individual Hf adatom at the Rh(111) B-step with triangular microfacets | PBEsol | minimum Rh distance at the step's foot 2.51 angstrom | AIM atomic charge at the step's foot 1.39 e | absolute Hirshfeld spin magnetic moment at the base of the step 0.00 μB